| compound | space group | case | functional | result |
|---|---|---|---|---|
| YScZnIn | F-43m | - | hybrid DFT (HSE06) | computed VBM–CBM gap 0.00 eV |
| Zr4AsSe2S3 | #12 | - | DFT (r2SCAN) | average DOS within approximately ±0.4 eV of the Fermi level 0.407 states/eV per atom; E_mix (ref. Zr4AsSe5 and Zr4AsS5, both C2/m) -8.825 meV/atom |
| Y2CoNiB2N2 | #115 | Cd-for-Co substitution, 1 in every 4 substituted | MACE-MPA-0 (machine-learned potential) | substitution energy E_sub 2.65 eV |
| BaCuSF | - | (100) film, about 8 Å thick, with H for the outermost F | hybrid DFT (HSE06) | computed VBM–CBM gap 2.75 eV |
| La5As4Bi | I4/mmm | (110) surface, 9.3 Å film | PET-OMat-S (machine-learned potential) | specific surface energy 0.49 J m-2 |
| Sc7AlN8 | Pmmm | neutral N vacancy (site 4 of 4), 32-atom cell | DFT (r2SCAN) | average displacement of first-nearest-neighbor atoms away from the defect site 0.076 Å; maximum host-atom displacement Δr_max 0.137 Å |
| YFe4Ge2 | - | (100)-oriented film, t ≈ 7 Å, outermost Ge atoms replaced with Pb | hybrid DFT (HSE06) | computed VBM–CBM gap 0.00 eV |
| cadmium cyanamide | #166 | - | HISS | computed minimum direct energy gap 4.337 eV |